According to HISS, extra O atom at an interstitial site near the amorphous ZrO2/amorphous Al2O3 interface (2.7 Å into amorphous Al2O3 from interface 1, bonded to 1 Al + 1 O at charge +2 and to 2 Al + 1 Zr at charge -2) (remark: one site in one model; shallow levels aren't counted; its depth differs with its charge) has a stable charge with the Fermi level at the VBM of amorphous ZrO2 of 2 e and a stable charge with the Fermi level at the CBM of amorphous ZrO2 of -2 e.